When Co<sub>4</sub>Ir<sub>8</sub>Mo<sub>3</sub>Ta (#8) is calculated with BLYP (remark: doubtful: it includes the strain energy of another functional's geometry), the energy of mixing from TaIr2Co and MoIr2Co in the Ama2 structure is -4.164 meV/atom.